Calculations on a La_{Zr} center in monoclinic ZrO2 (charge +2, spin 3/2, about C1 symmetry, nucleus: Zr with 7 O at 2.03 to 2.33 Å, 5.72 Å from the atom with the most spin) with r2SCAN on HSE06 geometries (remark: a lower, rearranged state exists) yield a quadrupolar coupling constant of ⁹¹Zr of 24.8 MHz and a net unpaired spin inside the atomic Voronoi polyhedron of 0.005 electrons.